ZrGe2O6 (Cm)
functional: GGA-PBEsol
lowest optical phonon at the zone centre (negative if imaginary): 89.75 cm⁻¹
mean electronic relative permittivity: 4.577
long-wavelength refractive index (mean over directions): 2.139

TaWPd2 (P4mm)
functional: GGA-PBEsol
lowest optical phonon at the zone centre (negative if imaginary): 85.79 cm⁻¹

ScPdIn5 (P4/mmm)
functional: PET-OMAD-S (machine-learned potential)
lowest optical phonon at the zone centre (negative if imaginary): 70.73 cm⁻¹

Mg3ZrAg4 (P4/mmm)
functional: GGA-PBEsol
lowest optical phonon at the zone centre (negative if imaginary): 48.41 cm⁻¹
resistivity from phonons at 300 K (in the basal plane): 29.50 μΩ cm
resistivity from phonons at 300 K (along c): 20.26 μΩ cm
electron-phonon coupling constant λ: 0.423
electrons' mean free path at 300 K: 5.958 nm

Fr2NaGaF6 (Fm-3m)
functional: GGA-PBEsol
lowest optical phonon at the zone centre (negative if imaginary): 62.37 cm⁻¹
mean electronic relative permittivity: 2.506
long-wavelength refractive index (mean over directions): 1.583
birefringence (extraordinary less ordinary index): 0.000

VAu (P4/nmm)
functional: N12
remark: doubtful
lowest optical phonon at the zone centre (negative if imaginary): 101.8 cm⁻¹

Ba2Ag (P-3m1)
functional: HISS+SOC
lowest optical phonon at the zone centre (negative if imaginary): 52.39 cm⁻¹

BaMnAs (P4/nmm), on the lattice of BaMnP
functional: HSE06
remark: doubtful
lowest optical phonon at the zone centre (negative if imaginary): 64.90 cm⁻¹

SrLi2SiSSe3 (Cm)
functional: MACE-MPA-0 (machine-learned potential)
lowest optical phonon at the zone centre (negative if imaginary): 72.11 cm⁻¹

Al3N2As (I-4m2)
functional: PET-MAD-S 1.6 (machine-learned potential)
lowest optical phonon at the zone centre (negative if imaginary): 158.4 cm⁻¹

Ga2AlBSb4 (P-42m)
functional: GGA-PBEsol
lowest optical phonon at the zone centre (negative if imaginary): 51.35 cm⁻¹

BaMg2P2O8 (P-3)
functional: GGA-PBEsol
lowest optical phonon at the zone centre (negative if imaginary): 61.39 cm⁻¹
mean electronic relative permittivity: 2.505
long-wavelength refractive index (mean over directions): 1.583
birefringence (extraordinary less ordinary index): 0.005

GeN2 (Pa-3), on the lattice of SiN2
functional: GGA-PBEsol
lowest optical phonon at the zone centre (negative if imaginary): 243.4 cm⁻¹

potassium lanthanum sulfide (R-3m)
functional: r²SCAN
lowest optical phonon at the zone centre (negative if imaginary): 95.44 cm⁻¹
mean electronic relative permittivity: 4.350
long-wavelength refractive index (mean over directions): 2.086
birefringence (extraordinary less ordinary index): -0.264

SnPbYI7 (Cm)
functional: PET-OMAD-S (machine-learned potential)
lowest optical phonon at the zone centre (negative if imaginary): 14.92 cm⁻¹

Pb3CdSnS5 (R3m), +1% uniaxial strain along [0001]
functional: r²SCAN
lowest optical phonon at the zone centre (negative if imaginary): 26.22 cm⁻¹

Cu2In2S3Te (C2)
functional: GGA-PBEsol
lowest optical phonon at the zone centre (negative if imaginary): 64.02 cm⁻¹

Cu2GaAlS4 (I-42m)
functional: GGA-PBEsol
lowest optical phonon at the zone centre (negative if imaginary): 88.93 cm⁻¹

NbCoNiSi2 (I-4m2)
functional: HSE12
remark: doubtful
lowest optical phonon at the zone centre (negative if imaginary): 148.9 cm⁻¹

GaAl7N8 (Cmmm), ε_biax = -2% in the (001) plane
functional: r²SCAN
lowest optical phonon at the zone centre (negative if imaginary): 206.1 cm⁻¹
mean lattice thermal conductivity at 300 K: 47.87 W/(m K)
mean lattice thermal conductivity at 300 K with a single isotope of each element: 48.20 W/(m K)

In2Ga2AlN5 (R3m)
functional: PET-MAD-S 1.6 (machine-learned potential)
lowest optical phonon at the zone centre (negative if imaginary): 59.95 cm⁻¹

L12 MnNi3, under uniaxial strain of -2% in the [110] direction
functional: PET-OMat-S (machine-learned potential)
lowest optical phonon at the zone centre (negative if imaginary): 210.0 cm⁻¹

Ga5As4Sb (R3m)
functional: GFN1-xTB (tight binding)
lowest optical phonon at the zone centre (negative if imaginary): 24.93 cm⁻¹

Cd2HgZn3S6 (P3m1)
functional: GGA-PBEsol
lowest optical phonon at the zone centre (negative if imaginary): 23.84 cm⁻¹